DFT results

* trigonal InFeVBr6 in No. 149: optB86b-vdW (remark: not the ground state) net moment 0.7 μB/atom
* AlB2N3 in P3m1: HSE06 calculated band gap 4.4 eV